Computed values

## Al8SbAs7 (F-43m), Si on As's site, an ordered alloy, on the 4b site with 4 Al neighbours at a mean 2.48 Å
DD-RSH-CAM results
remark: this method missed its lab check
highest stable charge state: 0.00 e
lowest stable charge state: -1 e